Simulation summary

Within r2SCAN, a nearest-neighbor Ti_{Mo}–C_{S} pair in 2H-MoS2 in #194 (2H polytype, at the measured lattice, charge -1, Cs symmetry) is found to have an average C–Mo bond length over 2 bonds to the defect C of 2.006 angstrom and a total spin magnetic moment of 1 μB.